formula, symmetry, case, theory, remark, result
InGa2AlP4, R3m, -, HSE06@PBE, -, calculated widest band gap in the vicinity of the Fermi level 1.740 eV; calculated electronic gap between occupied and empty levels 1.740 eV
HfZr, P-6m2, "Sc_{Hf} defect, substituted fraction x = 1/18", GGA-PBEsol, -, a-axis lattice constant 3.174 angstrom; lattice parameter c 5.053 angstrom; average of the 12 shortest interatomic distances from the doping site 3.159 angstrom; relative change in volume per atom 0.141 %
Cs2MgZnF6, Fm-3m, -, LDA, -, conduction-band effective mass 0.47 m_0
PdNi(11-20) surface, R-3m, 9.3 Å thick film, GGA-PBE, -, work function φ 4.35 eV
SrCd2P2, -, "(0001)-oriented slab, ~15 Å thick, indexed on the ordered crystal's axes, outermost Cd replaced by Pb", GGA-PBE, -, ionisation energy 3.45 eV
hexagonal close-packed magnesium metal, -, -, r²SCAN, doubtful, density of states within about 0.4 eV of the Fermi energy 0.333 states/eV per atom
RhCo2NiAl4, P4/mmm, -, GGA-PBE, -, net magnetic moment μ 0.11 μ_B/atom
NbMoWS6, P1, -, optB86b-vdW, doubtful: it includes the strain energy of another functional's geometry, formation enthalpy -1.09 eV atom⁻¹